Q: What does M08-SO give for Zn₈SeTe₇ [Pmm2] (remark: doubtful)?
A: The absorption index k at 589 nm is 0.000 and the absorption index k at 193 nm is 1.619.